When the transition state for diffusion of S into the Si-terminated IrSi(011) surface (axes b < a < c, 1.3 S atoms/nm², between its most stable site up to 2.15 Å deep and that 2.15 to 4.3 Å deep) is calculated with rev-vdW-DF2 (remark: a whole plane shifted sideways, so it may depend on the slab's size), the height of S above the clean surface's top atoms is -3.31 Å, the distance from S to the nearest Ir is 2.24 Å, the distance from S to the nearest Si is 2.28 Å and the Bader charge of S is -0.69 e. When S(ads) on the (Si,Ti)-terminated (210) face of TiSi (axes b < c < a, 1.0 S atoms/nm², most stable site) is calculated with rev-vdW-DF2, the height of S above the clean surface's top atoms is 1.26 Å, the distance from S to the nearest Si is 2.18 Å, the distance from S to the nearest Ti is 2.42 Å and the Bader charge of S is -1.10 e. We ran rev-vdW-DF2 on Si/Ti-terminated Ti₅Si₃(0001) with S at the transition state for inward diffusion (2.1 S atoms/nm², between its most stable site up to 2.15 Å deep and that 2.15 to 4.3 Å deep) and found that its height of S above the clean surface's top atoms is -2.58 Å, its distance from S to the nearest Ti is 2.22 Å and its Bader charge of S is -1.24 e. We ran rev-vdW-DF2 on the transition state for diffusion of S into the Si-terminated hexagonal MoSi2(10-11) surface (1.4 S atoms/nm², between its most stable site on the surface and that up to 2.15 Å deep) (remark: the saddle leads to a state with a displaced host atom) and found that its height of S above the clean surface's top atoms is -1.76 Å, its distance from S to the nearest Si is 2.20 Å, its distance from S to the nearest Mo is 2.31 Å and its Bader charge of S is -1.24 e.